r²SCANh gives Hg8Zn7VO16 (C2/m) a largest atomic moment of 1.55 μB and a magnetisation of 0.05 T. DFT (r2SCAN) predicts that TbRuGa3 (Pm-3m) has a shear modulus of 67 GPa and a Young's modulus of 169 GPa.